With r2SCAN meta-GGA, we obtain for ScHf2P3 (space group Pnma) an average QTAIM charge of Sc of 1.64 e, an average QTAIM charge of Hf of 1.84 e and an average QTAIM charge of P of -1.78 e.

With r2SCAN meta-GGA, we obtain for Y2MgPtO6 (space group P21/c) an average QTAIM charge of Y of 2.25 e, an average QTAIM charge of Mg of 1.75 e, an average QTAIM charge of Pt of 1.54 e and an average QTAIM charge of O of -1.30 e.

Calculations on BaLaCu2As2 (space group P-3m1) with r2SCAN meta-GGA yield an average QTAIM charge of Ba of 1.27 e, an average QTAIM charge of La of 1.53 e, an average QTAIM charge of Cu of -0.20 e and an average QTAIM charge of As of -1.20 e.

With r2SCAN meta-GGA, we obtain for Mg3ZrIr4 (space group P4/mmm) an average QTAIM charge of Mg of 1.62 e, an average QTAIM charge of Zr of 1.77 e and an average QTAIM charge of Ir of -1.66 e.

Calculations on Mg3Pt4Ga4 (space group Immm) with r2SCAN meta-GGA yield an average QTAIM charge of Mg of 1.62 e, an average QTAIM charge of Pt of -1.71 e and an average QTAIM charge of Ga of 0.49 e.

Calculations on Yb2InGe2 (space group P4/mbm) with r2SCAN meta-GGA yield an average QTAIM charge of Yb of 1.35 e, an average QTAIM charge of In of -0.29 e and an average QTAIM charge of Ge of -1.21 e.

With r2SCAN meta-GGA, we obtain for HfRhBi (space group F-43m) an average QTAIM charge of Hf of 1.66 e, an average QTAIM charge of Rh of -1.39 e and an average QTAIM charge of Bi of -0.27 e.

With r2SCAN meta-GGA, we obtain for CsAg2AlF6 (space group R-3) an average QTAIM charge of Cs of 0.92 e, an average QTAIM charge of Ag of 0.78 e, an average QTAIM charge of Al of 2.64 e and an average QTAIM charge of F of -0.85 e.